Computed values

formula & method & Si-L bond length (L bound through C) [Å] & shortest Si–N bond distance between the central atom and a ligand [Å] & maximum Si-N distance between the central atom and its ligands [Å] & q$_{IAO}$ of the central Si [e] & Bader partial charge on the Si centre [e] \\
\hline
gaseous Si(CH2tBu)(NMe2)3 & PBE0-D3(BJ) & 1.887 & 1.725 & 1.735 & 1.39 & 3.07 \\